crystal	symmetry	system	theory	remark	result
reaction MoO2(acac)2* → MoO2(acac)* + acac* on Mo(321) precovered with 5.4 CH3 per nm²	-	1.67 nm² cell, acac: acetylacetonate	r2SCAN+rVV10//rev-vdW-DF2	the same calculation in rev-vdW-DF2 missed its lab check on clean surfaces' barriers; the layer rearranges into a higher form than its reference, and a lower one may exist; the barrier may be far too high, as the path may not begin at the reactant's lowest pose; the search may have missed a lower arrangement of the layer; DFT didn't follow the whole path	activation barrier from the adsorbed reactant 1.43 eV
zinc blende InP	-	vacancy–phosphorus complex (V<sub>In</sub>–P<sub>In</sub>), charge 0, spin 1/2, about Cs symmetry, nucleus: P with 3 In at 2.55 to 2.56 Å, with the most spin	PBEsol on HSE06 geometries	a lower, rearranged state exists; the isotropic part lacks core polarization; in a test radical the isotropic part was over 25% off the all-electron value	isotropic ³¹P hyperfine coupling a 231 MHz; axial ³¹P hyperfine coupling b (A∥ = a + 2b) 183 MHz
the intermediate in the aqueous cleavage of the Ge-Ge bond of GeH2(OH)-GeH3 (a cluster model of germanium) by water (helped by H3PO4)	-	3 further explicit waters, etchant at 1 mol/L, direct path with no adduct; at this point: with the bond broken and a new group on the center	B3LYP-D4/C-PCM	-	Ge-Ge distance (bond to the leaving group) 4.169 Å
Ni3Si	Pm-3m	I migration by the interstitial mechanism, at rest I takes a site of Si and pushes that atom out	r2SCAN+rVV10 on rescaled r2SCAN geometries	not checked against measurements; the lowest interstitial has a host atom off its site, which may take a high barrier to reach; the whole cell distorts with the interstitial, so it may depend much on the cell's size; the small cell strains the interstitial, raising its energy; the small cell strains the saddle, raising its energy; a lower path may have been missed; reaching this path from the most stable site may cost more	migration barrier for diffusion in three dimensions (without zero-point energy) 2.13 eV; migration barrier for diffusion in three dimensions (with zero-point energy from r2SCAN) 2.12 eV